Simulation summary

## gas-phase dissociation Ni(CO)2(NCMe) → Ni(CO)(NCMe) + CO, NCMe: acetonitrile
PBE0-D3(BJ)//ωB97X-D3(BJ) results
remark: not checked against measurements
bond cleavage energy at 0 K: 1.30 eV

## gas-phase dissociation SnCl3(hfac) → SnCl2(hfac) + Cl, hfac: hexafluoroacetylacetonato
ωB97M-V//ωB97X-D3(BJ) results
remark: not checked against measurements
bond cleavage energy at 0 K: 3.42 eV

## the gas-phase dissociation Cr(CO)4(CNMe) → Cr(CO)3(CNMe) + CO, CNMe: methyl isocyanide
B2GP-PLYP-D3(BJ)//ωB97X-D3(BJ) results
remark: not checked against measurements
bond cleavage energy at 0 K: 1.84 eV

## isolated Ru(CO)4(py) complex splitting into Ru(CO)4 and pyridine, py: pyridine
PBE0-D3(BJ)//ωB97X-D3(BJ) results
remark: not checked against measurements
bond cleavage energy at 0 K: 1.06 eV

## gas-phase dissociation Si(OH)2(OEt)2 → Si(OH)(OEt)2 + OH
CCSD(T)//ωB97X-D3(BJ) results
remark: not checked against measurements
bond cleavage energy at 0 K: 5.94 eV

## gas-phase dissociation Nb(O)HEt2 → NbHEt2 + O
CCSD(T)//ωB97X-D3(BJ) results
remark: not checked against measurements; some of this molecule's thresholds have a large triples correction
bond cleavage energy at 0 K: 7.95 eV

## the gas-phase dissociation LaCl3(NMe3) → LaCl2(NMe3) + Cl
ωB97M-V//ωB97X-D3(BJ) results
remark: not checked against measurements
bond cleavage energy at 0 K: 5.75 eV

## the gas-phase dissociation ZnCl(NC4H8) → ZnCl + NC4H8, ligand: pyrrolidino
CCSD(T)//ωB97X-D3(BJ) results
remark: not checked against measurements
bond cleavage energy at 0 K: 3.08 eV